First-principles data

r²SCAN+rVV10 and r²SCAN gives GaAlTe₃ [Cc, #9] an elastic constant (C46) of -6.6 GPa.
DFT-r2SCAN gives MgCdO2 [I-42d] an elastic constant (C11) of 142 GPa, an elastic constant (C12) of 108 GPa, an elastic constant (C13) of 106 GPa, an elastic constant (C33) of 124 GPa, an elastic constant (C44) of 54.3 GPa and an elastic constant (C66) of 50.4 GPa.
DFT-r2SCAN predicts that stannite-type CZTS has an elastic constant (C11) of 103 GPa, an elastic constant (C12) of 66.6 GPa, an elastic constant (C13) of 64.1 GPa, an elastic constant (C33) of 104 GPa, an elastic constant (C44) of 43.9 GPa and an elastic constant (C66) of 46.7 GPa.
r²SCAN+U and HSE06 predicts that Sr2FeScO5 [Cmc21] has an elastic constant (C11) of 249 GPa, an elastic constant (C12) of 85.2 GPa, an elastic constant (C13) of 62.6 GPa, an elastic constant (C22) of 178 GPa, an elastic constant (C23) of 68.5 GPa and an elastic constant (C33) of 155 GPa.
DFT-r2SCAN predicts that MgGaAlO₄ [P4₁22, #91] has an elastic constant (C11) of 385 GPa, an elastic constant (C12) of 84.4 GPa, an elastic constant (C13) of 153 GPa, an elastic constant (C33) of 304 GPa, an elastic constant (C44) of 151 GPa and an elastic constant (C66) of 81.4 GPa.
DFT-r2SCAN predicts that bismuth titanate (Bi₄Ti₃O₁₂) [Cc, #9] has an elastic constant (C46) of 6.5 GPa.
DFT-r2SCAN gives Zn₄Se₃S [R3m, #160] an elastic constant (C11) of 118 GPa, an elastic constant (C12) of 47.0 GPa, an elastic constant (C13) of 39.6 GPa, an elastic constant (C33) of 127 GPa, an elastic constant (C44) of 27.2 GPa and an elastic constant (C14) of 11.2 GPa.
DFT-r2SCAN predicts that Rb₂LiPO₄ [Cmc2₁, #36] has an elastic constant (C44) of 10.2 GPa, an elastic constant (C55) of 10.0 GPa and an elastic constant (C66) of 9.9 GPa.
DFT-r2SCAN predicts that Hf2FePdSb2 [I-42d] has an elastic constant (C11) of 237 GPa, an elastic constant (C12) of 101 GPa, an elastic constant (C13) of 94.9 GPa, an elastic constant (C33) of 249 GPa, an elastic constant (C44) of 72.9 GPa and an elastic constant (C66) of 69.7 GPa.
DFT-r2SCAN gives Al₉Si₂O₁₆(BO₃) [Cm, #8] an elastic constant (C11) of 248 GPa, an elastic constant (C12) of 120 GPa, an elastic constant (C13) of 107 GPa, an elastic constant (C22) of 381 GPa, an elastic constant (C23) of 138 GPa and an elastic constant (C33) of 245 GPa.
DFT-r2SCAN predicts that Zn₃Al₂Se₆ [R3, #146] has an elastic constant (C15) of -0.2 GPa.
r²SCAN+rVV10 and r²SCAN gives Ca2MgBiSb [Cmc21] an elastic constant (C44) of 19.2 GPa, an elastic constant (C55) of 32.1 GPa and an elastic constant (C66) of 36.1 GPa.
r²SCAN+U and HSE06 gives In2CrVO6 [R3] an elastic constant (C11) of 329 GPa, an elastic constant (C12) of 182 GPa, an elastic constant (C13) of 132 GPa, an elastic constant (C33) of 245 GPa, an elastic constant (C44) of 63.6 GPa and an elastic constant (C14) of 16.1 GPa.
DFT-r2SCAN gives PtSnO₄ [I4₁md, #109] an elastic constant (C11) of 456 GPa, an elastic constant (C12) of 28.8 GPa, an elastic constant (C13) of 170 GPa, an elastic constant (C33) of 498 GPa, an elastic constant (C44) of 102 GPa and an elastic constant (C66) of 20.6 GPa.
DFT-r2SCAN predicts that Na₂ZnSi₂O₆ [Fdd2, #43] has an elastic constant (C11) of 109 GPa, an elastic constant (C12) of 42.5 GPa, an elastic constant (C13) of 49.4 GPa, an elastic constant (C22) of 110 GPa, an elastic constant (C23) of 46.5 GPa and an elastic constant (C33) of 72.7 GPa.
r²SCAN+U and HSE06 predicts that MnInAlF₆ [P312, #149] has an elastic constant (C11) of 79.9 GPa, an elastic constant (C12) of 53.8 GPa, an elastic constant (C13) of 25.3 GPa, an elastic constant (C33) of 39.3 GPa, an elastic constant (C44) of 9.8 GPa and an elastic constant (C15) of 3.8 GPa.
DFT-r2SCAN gives magnesium sulfide (MgS) [R3m, #160] an elastic constant (C11) of 91.2 GPa, an elastic constant (C12) of 49.5 GPa, an elastic constant (C13) of 41.2 GPa, an elastic constant (C33) of 93.4 GPa, an elastic constant (C44) of 19.3 GPa and an elastic constant (C14) of 3.5 GPa.
r²SCAN and HSE06 gives Sr₃O₂(AsO₄) [Cmc2₁, #36] an elastic constant (C11) of 107 GPa, an elastic constant (C12) of 33.5 GPa, an elastic constant (C13) of 51.5 GPa, an elastic constant (C22) of 82.9 GPa, an elastic constant (C23) of 50.4 GPa and an elastic constant (C33) of 107 GPa.
DFT-r2SCAN predicts that Pr₃WO₆(BO₃) [P6₃, #173] has an elastic constant (C11) of 215 GPa, an elastic constant (C12) of 94.9 GPa, an elastic constant (C13) of 88.3 GPa, an elastic constant (C33) of 203 GPa and an elastic constant (C44) of 55.4 GPa.
r²SCAN+U and HSE06 gives Ni₂InSbO₆ [R3, #146] an elastic constant (C11) of 310 GPa, an elastic constant (C12) of 146 GPa, an elastic constant (C13) of 127 GPa, an elastic constant (C33) of 267 GPa, an elastic constant (C44) of 87.6 GPa and an elastic constant (C14) of 0.4 GPa.
r²SCAN+rVV10 and r²SCAN predicts that CsDySiS₄ [P2₁2₁2₁, #19] has an elastic constant (C44) of 12.0 GPa, an elastic constant (C55) of 7.2 GPa and an elastic constant (C66) of 17.2 GPa.
DFT-r2SCAN predicts that Ag₂MgTiS₄ [I-4, #82] has an elastic constant (C11) of 73.9 GPa, an elastic constant (C12) of 54.0 GPa, an elastic constant (C13) of 54.3 GPa, an elastic constant (C33) of 69.9 GPa, an elastic constant (C44) of 15.2 GPa and an elastic constant (C66) of 16.9 GPa.
DFT-r2SCAN predicts that Sr₅CaAl₂O₈F₂ [Fmm2, #42] has an elastic constant (C11) of 173 GPa, an elastic constant (C12) of 70.0 GPa, an elastic constant (C13) of 51.6 GPa, an elastic constant (C22) of 213 GPa, an elastic constant (C23) of 62.6 GPa and an elastic constant (C33) of 180 GPa.
DFT-r2SCAN gives CdZnO₂ [P-4m2, #115] an elastic constant (C11) of 176 GPa, an elastic constant (C12) of 80.1 GPa, an elastic constant (C13) of 120 GPa, an elastic constant (C33) of 153 GPa, an elastic constant (C44) of 35.8 GPa and an elastic constant (C66) of 11.6 GPa.